Calculated properties

At the DFT (r2SCAN) level, the (001) face of YbIrIn5 intermetallic (space group No. 123) (terminated by half a layer of Ir over 2 In) shows a change in distance of the outermost Ir atoms from the slab midplane on relaxation of -0.86 angstrom.

At the DFT (r2SCAN) level, the (211) face of titanium chromium silicide Ti4CrSi3 (space group No. 140) (terminated by Ti over 2 Ti) shows a change in distance of the outermost Ti atoms from the slab midplane on relaxation of -0.26 angstrom.

According to DFT (r2SCAN), the (101) surface of Sr5Si3 (space group I4/mcm) (ending in half a plane of Sr over Sr and Si) has a change in distance of the outermost Sr atoms from the slab midplane on relaxation of 0.22 angstrom.

According to DFT (r2SCAN), the (110) face of hafnium copper antimonide Hf2CuSb3 (space group No. 115) (terminated by half a layer of Hf2Sb2 over CuSb) has a change in distance of the outermost Hf atoms from the slab midplane on relaxation of -1.78 angstrom and a change in distance of the outermost Sb atoms from the slab midplane on relaxation of -0.43 angstrom.